Simulation summary

crystal & space group & system & functional & remark & result \\
\hline
SnBiSbS$_4$ & #160 & two-dimensional crystal, 2 layers thick & LDA & doubtful & electron affinity 5.51 eV \\
NaLiCO$_3$ & #12 & - & r2SCAN & doubtful: the cell and its end members may not have kept one structure & mixing energy relative to Na$_2$CO$_3$ and Li$_2$CO$_3$ in the C2/m structure 56.29 meV/atom \\